formula & symmetry & system & method & result \\
\hline
BaSnGe & P3m1 & - & r2SCAN & energy of formation -0.65 eV per atom \\
HfMoSi & P4/nmm & - & r2SCAN & energy of formation -0.61 eV per atom \\
Cs$_2$Rb$_8$Cr$_{11}$Te$_{16}$ & Cm & - & r2SCAN & density 4.41 g/cm³; energy above competing phases 37 meV/atom; cohesive energy 2.94 eV/atom \\
Zn$_3$SiO$_5$ & P2$_1$ & - & r²SCAN, harmonic & lowest optical phonon at Γ (negative if imaginary) by r2SCAN 50 cm⁻¹; highest phonon at Γ without the LO shift by r2SCAN 1015 cm⁻¹; lowest phonon among the waves that double the cell (negative if imaginary) by r2SCAN 28 cm⁻¹; most imaginary phonon (negative, or 0 if there is none) by r2SCAN 0 cm⁻¹; top of the phonon spectrum by r2SCAN 1016 cm⁻¹; mean phonon frequency by r2SCAN 402 cm⁻¹ \\
Ag$_3$Al$_5$Se$_9$ & Pna2$_1$ & - & r²SCAN+rVV10 & bulk modulus 49 GPa \\
NiZnAl$_4$ & P4/nbm & spin-orbit: if heavy & r2SCAN & phonon-limited resistivity at 300 K along the best direction 9.91 μΩ cm; ratio of the highest to the lowest resistivity by direction 1.02; phonon-limited resistivity at 77 K by Ziman's formula in r2SCAN, with any correction for spin-orbit coupling 1.29 μΩ cm; rise of the phonon-limited resistivity with temperature at 300 K in r2SCAN, with any correction for spin-orbit coupling 0.380 % per K; Drude lifetime of the electrons at 300 K in r2SCAN, with any correction for spin-orbit coupling 9.7 fs; plasma energy in r2SCAN, with any correction for spin-orbit coupling 7.11 eV \\
MgAl$_3$NOF$_{12}$ & P1 & - & r²SCAN+rVV10 & density 3.02 g/cm³; energy above competing phases -12 meV/atom; cohesive energy 5.09 eV/atom \\
Li2Ti3Pt2AuIn3 & I-4m2 & - & HSEsol & net moment 0.00 μB per atom \\
ZnSc8Hf6N15 & C2/m & (133) surface & r2SCAN & surface energy 1.50 J/m² \\
Pd$_7$Zn$_8$(110) & Immm & - & r2SCAN & work function 4.72 eV \\
anti-post-perovskite V$_3$PN & - & - & PBEsol & volume 10.8 Å³ per atom \\
Zr3B4Se & P-6m2 & - & r2SCAN & net moment 0.00 μB per atom \\
HfBeB & P-6m2 & spin-orbit: if heavy & the bands' velocities (r²SCAN, with PBEsol's spin-orbit correction) & plasma energy in r2SCAN, with any correction for spin-orbit coupling 6.01 eV \\
filled skutterudite PrOs$_4$P$_{12}$ & - & - & r2SCAN & bulk modulus 187 GPa \\
ScHf & P4/nmm & - & r²SCAN+D4 & energy of formation 0.08 eV per atom \\
Mg$_2$Ti$_6$Zn & I4/mmm & - & LDA & density 4.43 g/cm³; energy above competing phases 52 meV/atom; states at Fermi level 0.80 per eV per atom \\